Computed values

At the vdW-DF2 level, NO adsorbed on bare Ir(111) (coverage 0.98 per nm², intact) shows a min. d(N–Ir), adsorbate N to surface Ir of 2.13 Å.